WVO4 (tungsten vanadium oxide) (space group Pmn2_1, orthorhombic) was studied in r2SCAN, where its unit cell dimension a equals 2.838 Å, its cell length b equals 9.476 Å, its unit-cell parameter c equals 4.740 Å, its calculated density equals 7.784 g/cm³, its average nearest-neighbor distance equals 1.914 Å and its minimum atomic pair distance r_min equals 1.828 Å.
Within HSE06, YVO4 (yttrium vanadium oxide) (space group I4_1/amd, tetragonal) is found to have a unit cell dimension a of 7.120 Å and a unit-cell parameter c of 6.269 Å. Experimentally, it has a = 7.123, c = 6.292 Å (zircon type).
Ge2SiSn (space group Cm, monoclinic) was studied in HSE06, where its unit cell dimension a equals 4.117 Å, its cell length b equals 7.155 Å and its unit-cell parameter c equals 13.65 Å.
Within r2SCAN, Zn substituting for Cu in CuInSiTe4 (space group I-4) (1 in 5) is found to have a unit cell dimension a of 6.307 Å, a unit-cell parameter c of 11.34 Å, an average nearest-neighbor distance at the 4-coordinate dopant site of 2.663 Å and a per-atom volume change ΔV/V0 of 1.811 %.
Within r2SCAN, Mn substituting for Ti in TiGaAl intermetallic (space group I4_1/amd, tetragonal) (1/8 substitution) is found to have a unit cell dimension a of 3.936 Å, a unit-cell parameter c of 24.00 Å, an average nearest-neighbor distance at the 12-coordinate dopant site of 2.794 Å and a per-atom volume change ΔV/V0 of -0.552 %.
Sn substituting for Sb (site 3 of 3) in Y2ZnSb4 (yttrium zinc antimonide) (space group P-4m2, tetragonal) (1/16 substitution) was studied in r2SCAN, where its unit cell dimension a equals 4.309 Å, its unit-cell parameter c equals 9.905 Å, its average nearest-neighbor distance at the 2-coordinate dopant site equals 2.638 Å and its per-atom volume change ΔV/V0 equals -0.477 %.
ZrNiSi2 (zirconium nickel silicide) (space group Cmcm, orthorhombic) was studied in r2SCAN, where its unit cell dimension a equals 3.700 Å, its cell length b equals 16.47 Å, its unit-cell parameter c equals 3.815 Å, its calculated density equals 5.889 g/cm³, its average nearest-neighbor distance equals 2.358 Å and its minimum atomic pair distance r_min equals 2.176 Å.
Within r2SCAN, Sc6GaAl (space group Amm2) is found to have a unit cell dimension a of 5.010 Å, a cell length b of 6.283 Å, a unit-cell parameter c of 10.88 Å, a calculated density of 3.553 g/cm³, an average nearest-neighbor distance of 3.041 Å and an average nearest-neighbor distance around Al (CN = 12) of 3.100 Å.
Within r2SCAN, F substituting for N in B1 NY (6.25% F-doped) is found to have a unit cell dimension a of 4.894 Å, an average nearest-neighbor distance at the 6-coordinate dopant site of 2.559 Å and a per-atom volume change ΔV/V0 of -0.103 %.
Within HSE06, Mn substituting for Fe in CaFeSbO5 (space group C2/c) (1 in 4) is found to have a unit cell dimension a of 6.661 Å, a cell length b of 9.229 Å, a unit-cell parameter c of 7.364 Å, an average nearest-neighbor distance at the 4-coordinate dopant site of 1.860 Å and a per-atom volume change ΔV/V0 of -0.901 %.
Within r2SCAN, Sn2Si9C (space group P3m1) is found to have a unit cell dimension a of 3.842 Å and a unit-cell parameter c of 19.23 Å.
HgIn4P4S (space group R3m, rhombohedral) was studied in r2SCAN, where its unit cell dimension a equals 4.177 Å and its unit-cell parameter c equals 51.27 Å.
Ru substituting for Hf in Hf2Si (hafnium silicide) (space group I4/mcm, tetragonal) (1/16 substitution) was studied in r2SCAN, where its unit cell dimension a equals 6.468 Å, its unit-cell parameter c equals 5.193 Å, its average nearest-neighbor distance at the 15-coordinate dopant site equals 3.116 Å and its per-atom volume change ΔV/V0 equals -2.307 %.
Ge substituting for Ga (site 1 of 8) in Ga8S2Se5Te (space group Pm, monoclinic) (1/32 substitution) was studied in r2SCAN+D3(BJ), where its unit cell dimension a equals 6.508 Å, its cell length b equals 3.762 Å, its unit-cell parameter c equals 16.17 Å, its average nearest-neighbor distance at the 4-coordinate dopant site equals 2.496 Å and its per-atom volume change ΔV/V0 equals 0.320 %.
SrAu5Zn (space group I-4m2) was studied in r2SCAN, where its unit cell dimension a equals 7.186 Å, its unit-cell parameter c equals 5.324 Å, its calculated density equals 13.74 g/cm³, its average nearest-neighbor distance equals 2.811 Å and its minimum atomic pair distance r_min equals 2.662 Å.
Within r2SCAN, Ge substituting for Ni in Zr3NiO (space group Cmcm) (1 in 6) is found to have a unit cell dimension a of 3.386 Å, a cell length b of 10.97 Å, a unit-cell parameter c of 8.721 Å, an average nearest-neighbor distance at the 6-coordinate dopant site of 2.732 Å and a per-atom volume change ΔV/V0 of 1.057 %.
Ge substituting for Ga (site 1 of 2) in ScGa3Al2N6 (scandium gallium aluminum nitride) (space group P-4m2, tetragonal) (1/12 substitution) was studied in r2SCAN, where its unit cell dimension a equals 3.193 Å, its unit-cell parameter c equals 13.59 Å, its average nearest-neighbor distance at the 4-coordinate dopant site equals 1.894 Å and its per-atom volume change ΔV/V0 equals 0.189 %.
RbAgPtF6 (rubidium silver platinum fluoride) (space group P312, trigonal) was studied in PBEsol, where its unit cell dimension a equals 6.000 Å and its unit-cell parameter c equals 5.555 Å.
Hf substituting for W (next to 8 W) in NbW3Mo2 intermetallic (space group P4/mmm, tetragonal) (1/12 substitution) was studied in r2SCAN, where its unit cell dimension a equals 3.189 Å, its unit-cell parameter c equals 9.598 Å, its average nearest-neighbor distance at the 8-coordinate dopant site equals 2.797 Å and its per-atom volume change ΔV/V0 equals 1.024 %.
As substituting for Te in CuNa5O2Te (space group P4/mmm, tetragonal) (1/4 substitution) was studied in r2SCAN, where its unit cell dimension a equals 4.676 Å, its unit-cell parameter c equals 8.309 Å, its average nearest-neighbor distance at the 12-coordinate dopant site equals 3.166 Å and its per-atom volume change ΔV/V0 equals -1.116 %.
Within r2SCAN, AuB24Si7 (space group Cm, monoclinic) (closely spaced impurity pair) is found to have a unit cell dimension a of 14.11 Å, a cell length b of 8.438 Å, a unit-cell parameter c of 12.41 Å and a shortest Au–Au distance of 2.529 Å.
Within r2SCAN, In substituting for Au (3-fold site) in Sr2Au6Ge3 (space group P31m) (1 in 18) is found to have a unit cell dimension a of 7.905 Å, a unit-cell parameter c of 4.577 Å, an average nearest-neighbor distance at the 3-coordinate dopant site of 2.830 Å and a per-atom volume change ΔV/V0 of 1.736 %.
Within r2SCAN, Sr substituting for Rb in Rb2MnBr4 (space group I4/mmm) (1 in 8) is found to have a unit cell dimension a of 5.271 Å, a unit-cell parameter c of 17.11 Å, an average nearest-neighbor distance at the 9-coordinate dopant site of 3.359 Å and a per-atom volume change ΔV/V0 of -1.563 %.
Within r2SCAN, Sr2IrAuC (strontium iridium gold carbide) (space group P4/mmm, tetragonal) is found to have a unit cell dimension a of 5.488 Å and a unit-cell parameter c of 3.835 Å.
Within HSE06, Cs4ZnAs2 (cesium zinc arsenide) (space group R-3m, rhombohedral) is found to have a unit cell dimension a of 6.309 Å, a unit-cell parameter c of 28.42 Å, a calculated density of 3.797 g/cm³, an average nearest-neighbor distance of 3.105 Å and a minimum atomic pair distance r_min of 2.312 Å.
V5W4Ru intermetallic (space group P4/mmm, tetragonal) was studied in r2SCAN, where its unit cell dimension a equals 3.046 Å, its unit-cell parameter c equals 15.32 Å, its calculated density equals 12.75 g/cm³, its average nearest-neighbor distance equals 2.639 Å and its minimum atomic pair distance r_min equals 2.626 Å.
Y6Rh5Ga intermetallic (space group C2/m, monoclinic) was studied in r2SCAN, where its unit cell dimension a equals 8.438 Å, its cell length b equals 14.63 Å and its unit-cell parameter c equals 4.856 Å.
As substituting for Te (site 1 of 2) in CsLaTe2 (cesium lanthanum telluride) (space group R3m, rhombohedral) (1/14 substitution) was studied in r2SCAN, where its unit cell dimension a equals 4.719 Å, its unit-cell parameter c equals 27.12 Å, its average nearest-neighbor distance at the 3-coordinate dopant site equals 3.005 Å and its per-atom volume change ΔV/V0 equals -1.141 %.
Fe7Co2 (space group P-3m1) was studied in r2SCAN, where its unit cell dimension a equals 4.015 Å and its unit-cell parameter c equals 7.412 Å.
Na substituting for Sn in La2Sn2O7 (space group Fd-3m) (1 in 8) was studied in r2SCAN, where its unit cell dimension a equals 10.79 Å, its average nearest-neighbor distance at the 6-coordinate dopant site equals 2.329 Å and its per-atom volume change ΔV/V0 equals 1.628 %.
La2IrPt3Si4 (space group P-4m2) was studied in r2SCAN, where its unit cell dimension a equals 4.218 Å and its unit-cell parameter c equals 10.11 Å.
Ni3Si4 (nickel silicide) (space group C2/m, monoclinic) was studied in r2SCAN, where its unit cell dimension a equals 6.246 Å, its cell length b equals 3.623 Å, its unit-cell parameter c equals 8.168 Å, its calculated density equals 5.362 g/cm³, its average nearest-neighbor distance equals 2.313 Å and its average nearest-neighbor distance around Si (CN = 6) equals 2.378 Å.